Crystal  System  Functional  Lowest Wiberg bond order from Hf to the ligand's alcohol O  Highest Wiberg bond order from Hf to the ligand's alcohol O  Hf–N(amino) WBI  WBO(Hf–OH)  Minimum Hf–water Wiberg bond order  Largest Hf–O(water) Wiberg bond index
aqueous [Hf(C6H12NO3)(OH)(H2O)2]  capped octahedral, singlet, ligand bound by 3 alcohol O and 1 amine N; ligand, in any protonation state: triethanolamine  ωB97M-V/SMD//B3LYP-D4 with no outer waters  0.67  0.75  0.28  0.67  0.26  0.27